Q: What does DFT (r2SCAN) give for Zn6Cu6Sr (space group #71)?
A: The cell volume per atom is 14.5 A^3/atom.

Q: What does DFT (r2SCAN) give for In3Ag2IrY3 (space group #189)?
A: The bulk modulus B is 86 GPa.